r2SCAN+U predicts that Sr3NiScO6 (space group C2/c) has a net magnetic moment μ of 0.09 μ_B/atom.